| formula | case | method | shortest scandium–hydrogen distance [angstrom] | shortest scandium–carbon distance [angstrom] |
|---|---|---|---|---|
| gaseous ScH(iPr)2⁻ | doublet, rearranged, anion of: hydridodiisopropylscandium | ωB97X-D3(BJ) | 1.919 | 2.242 |